DFT results

Formula & System & Theory & Remark & ⁶⁷Zn quadrupole coupling C_Q (eQV_zz/h) [MHz] \\
\hline
amorphous InGaZnO4 & Zn atom (bonded to 4 O; 3.59 Å from the defect) at an O vacancy (charge 0; the missing O was bonded to 3 In and 1 Ga; nearest metals In at 1.9 Å, In at 2.0 Å, In at 2.5 Å, Ga at 2.5 Å and Ga at 2.9 Å) & LAK on r2SCAN geometries & such values missed their lab check; a learned potential made the glass & 23.9 \\